First-principles data

At the DFT-HSE06 level, B6As5Sb (space group Cm) (+2% biaxial strain in the (001) plane, other dimensions held) shows a computed direct band gap of 1.726 eV, a total energy per atom referenced to zero strain of 12.04 meV atom⁻¹ and a half-trace of the in-plane stress tensor (compression negative) of 6.462 GPa.

According to DFT-HSE06, Sr₂OTe (space group P4/nmm) (at 4 gigapascals) has a computed direct band gap of 2.660 eV and an optical transition energy (median) of 6.744 eV.

At the DFT-HSE06 level, BiCd₂SbO₆ (space group R3̄) shows a computed direct band gap of 3.883 eV and an optical transition energy (median) of 8.182 eV.

According to N12-SX, C₁₀H₂Cl₂O₂S₂ (space group P2₁/c) (at 8 gigapascals) has a computed direct band gap of 0.798 eV.